r²SCAN+rVV10 predicts that one H2O molecule in amorphous La2Si2O7 (at one cell's lowest site, centred 2 Å from the nearest atom of the undisturbed glass, closest contact H to O 1.51 Å, at rest) (remark: a learned potential made the glass; bonds of the glass change; for the intact gas, which may also react with the glass) has a highest harmonic vibrational wavenumber of the guest in the rigid glass of 3570 cm⁻¹, a 2nd highest harmonic frequency of the guest (host atoms fixed) of 2680 cm⁻¹, a 3rd highest harmonic frequency from the guest-only partial Hessian of 1590 cm⁻¹, a 4th highest harmonic vibrational wavenumber of the guest in the rigid glass of 1020 cm⁻¹, a 5th highest harmonic vibrational wavenumber of the guest in the rigid glass of 750 cm⁻¹ and a 6th highest harmonic vibrational wavenumber of the guest in the rigid glass of 740 cm⁻¹.

r²SCAN with HSE06 band edges predicts that Mn on Zr's site in HfZrO4 (Cmmm) (remark: a charge may not be stable; the carriers may be the host's own; a further charge may be stable; this method missed its lab check) has a most positive stable charge of 2 e.